According to PBE+D3(BJ), NbMo3S4Se4 [Pm] (remark: doubtful) has a N(E) within ~0.4 eV of E_F of 0.257 states/eV per atom. According to r2SCAN, jacutingaite (HgPt2Se3) has a N(E) within ~0.4 eV of E_F of 0.170 states/eV per atom.